Computed values

ordered Sn0.125Ge0.875 [No. 44], neutral Ge vacancy (site 5 of 7), 32-atom cell
functional: HSE06
density of states within about 0.4 eV of the Fermi level: 0.139 states/eV per atom

AgCu2GaS4 [No. 31], Cd dopant on a Ga site, 1 in 4
functional: r²SCAN
density of states within about 0.4 eV of the Fermi level: 0.666 states/eV per atom

SnSi3 [P3m1], neutral Sn vacancy (site 1 of 3), 36-atom cell
functional: PBEsol
density of states within about 0.4 eV of the Fermi level: 0.213 states/eV per atom

IrCuAl2 [Cmme], neutral Al-on-Cu antisite, 32-atom cell
functional: PBEsol
density of states within about 0.4 eV of the Fermi level: 0.243 states/eV per atom